Calculated properties

Compound & System & Method & Remark & Specific resistance [fΩ m²] & Mean electron reflection probability for incidence from the lower Mo [%] & Average reflection probability of electrons arriving from the overlying IrSi [%] & Landauer conductance divided by cross-sectional area [×10¹⁵ S/m²] \\
\hline
the bcc Mo(110) / Ir2Si-terminated MnP-type IrSi(101) junction & listed from the bottom up, matched at 15:4 surface cells, strained by up to 2.7%, close-packed rows parallel & LAK + Landauer transport & the same calculation in r2SCAN missed its lab check on sharp joins of pure metals; an idealized interface; may not be converged; a lower structure may exist & 4.75 & 87.8 & 40.2 & 0.1348 \\